Simulation summary

With DFT (PBEsol), we obtain for Al1 O3 Y1(100) surface (space group #62) (slab thickness = 5.3 Å) a theoretical lowest direct bandgap of 3.286 eV. With r2SCAN meta-GGA, we obtain for a neutral vacancy on the N sublattice (next to 4 Sc and 2 Y) in N2 Sc1 Y1 (space group #59) (32-atom supercell) a theoretical widest band gap in the vicinity of the Fermi level of 0.500 eV and a theoretical energy of the lowest unoccupied state relative to the highest occupied state of 0.000 eV. With r2SCAN meta-GGA, we obtain for a Sn atom occupying an In lattice site (site 1 of 2) in Al1 Ga1 In1 Sb3 (space group #1) (1 out of 4) an a-axis lattice constant of 4.452 Å, a lattice parameter b of 7.291 Å, a c-axis length of 11.80 Å, a doped-site bond distance d_avg, averaged over the 4 nearest neighbours of 2.880 Å and a relative change in volume per atom of 1.031 %. Calculations on a neutral W vacancy (6-fold site) in CdZnW2O8 (space group P2) (24-atom cell) with DFT (PBEsol) yield a mean outward displacement of first-shell atoms from the defect site of 0.240 Å and a largest displacement of a host atom of 0.425 Å. Calculations on Cu2SO4 (space group Fddd) with rVV10 yield a theoretical widest band gap in the vicinity of the Fermi level of 1.214 eV and a theoretical energy of the lowest unoccupied state relative to the highest occupied state of 1.214 eV. With PET-OMat-S (machine-learned potential), we obtain for Ag2 Cu1 In3 Ni6 (space group #187) an elastic stiffness coefficient c44 of 34.89 GPa, a highest zone-center phonon frequency of the computed cell of 272.5 cm⁻¹, an enthalpy of mixing ΔH_mix from the P6̄m2 end members Ni₂AgIn and Ni₂CuIn of -2.107 meV atom⁻¹, a ν (Hill average) of 0.352, a polycrystalline P-wave velocity of 4.325 km/s and a transverse elastic wave velocity in the polycrystal of 2.064 km/s. With r2SCAN meta-GGA, we obtain for ordered In₀.₅Ga₀.₅P₀.₅Sb₀.₅(112̄0) surface (space group #156) (slab thickness = 4.2 Å) a CBM depth below vacuum of 3.84 eV. Calculations on Fe6As2P (space group P-6) with PET-OMat-S (machine-learned potential) yield an incompressibility of 160 GPa. With DFT (PBEsol), we obtain for ordered Ta₀.₅Nb₀.₅C (space group #187) a volume of 11.3 Å3/atom. With DFT-LDA, we obtain for ordered HgSe₀.₅S₀.₅ (space group #115) (remark: doubtful) a polycrystalline shear modulus in the Voigt-Reuss-Hill approximation of 13.38 GPa, a Young's modulus E in the Hill approximation of 37.45 GPa, a ν (Hill average) of 0.399, a polycrystalline P-wave velocity of 3.151 km/s, a transverse elastic wave velocity in the polycrystal of 1.291 km/s and an elastic Debye temperature θD of 145.9 K. Calculations on Hf3ZrS4Se4 (space group P3m1) with PBE+D3(BJ) yield a volume of 22.9 Å3/atom. Calculations on Ag1 Cu1 In6(110) surface (space group #12) (slab thickness = 11.7 Å) with r2SCAN meta-GGA (remark: doubtful: it includes the strain energy of another functional's geometry) yield a surface formation energy of 0.42 J/m². Calculations on cubic Ag₂O(111) surface (slab thickness = 5.4 Å) with DFT (PBEsol) yield a surface formation energy of 0.62 J/m². With DFT (PBEsol), we obtain for Ba1 Sn3(0001) surface (space group #194) (slab thickness = 10.8 Å) a vacuum work function of 3.74 eV. With SevenNet-l3i5 (machine-learned potential), we obtain for Ni1 Pd1 Si2 (space group #11) (remark: without LO-TO splitting) a highest Γ-point phonon frequency of 364 cm⁻¹. With EAM (force field), we obtain for Al3 Co1 Cu1 (space group #156) a polycrystalline shear modulus in the Voigt-Reuss-Hill approximation of 15.83 GPa, a Young's modulus E in the Hill approximation of 44.83 GPa, an elastic stiffness coefficient c11 of 113.2 GPa, an elastic stiffness coefficient c12 of 97.03 GPa, an elastic stiffness coefficient c13 of 64.70 GPa and an elastic stiffness coefficient c33 of 127.8 GPa.